When NiCu7 in I4/mmm is calculated with EAM (force field), the shear modulus (Hill average) is 54.07 GPa, the Young's modulus (Hill average) is 143.2 GPa, the elastic constant C11 is 174.1 GPa, the elastic constant C12 is 116.9 GPa, the elastic constant C13 is 116.8 GPa and the elastic constant C33 is 173.7 GPa.
When 2H-tungsten diselenide in P63/mmc (applied [11-20]–[1-100] shear of +2.25%) is calculated with LDA (remark: doubtful), the electron effective mass is 0.50 electron masses.
We ran BLYP on Co3Ge2S2 in R-3m and found that its volume is 15.1 Å³ per atom.
We ran PBEsol on MgVF6 in R-3 and found that its volume is 13.3 Å³ per atom.
When C12H8AgN5O3 in C2 is calculated with r2SCAN+rVV10, the electron effective mass is 2.37 electron masses.
We ran RPA@r2SCAN on Sc2ZrIn in P4/mmm and found that its formation energy is -0.27 eV per atom.
We ran MACE-MPA-0 (machine-learned potential) on Mn5Al6 in Immm (remark: without LO-TO splitting) and found that its highest zone-center phonon is 301 cm⁻¹.
We ran PBEsol+DMFT on Y3CoScS7 in P63 (lattice parameters set to Y3CoAlS7 values) (remark: doubtful: the run may have ended in a false, metastable or unconverged electronic or spin state) and found that its largest lasting moment of a d shell in the paramagnet is 0.825 μB, its largest instantaneous moment of a d shell is 1.484 μB and its mass enhancement of the quasiparticles is 2.075.
We ran vdW-DF2 on Pb3CdSSe3 in P4mm (ε_biax = -0.5% in the (001) plane) and found that its energy relative to the unstrained cell is 0.573 meV/atom and its mean in-plane stress, positive in tension is -0.535 GPa.
We ran MACE-MPA-0 (machine-learned potential) on ZnWN2 in P63mc and found that its formation energy is -0.25 eV per atom.
When MgZnS2 in Pmc21 (uniaxial strain ∥ [010]: -3.6%, transverse dimensions constant) is calculated with PBEsol, the calculated band gap is 2.63 eV.
When MnPt7Si2 in I4/mmm is calculated with PBEsol, the lattice constant a is 3.929 Å, the lattice constant c is 19.45 Å, the density is 16.33 g/cm³ and the mean distance to the nearest neighbour is 2.502 Å.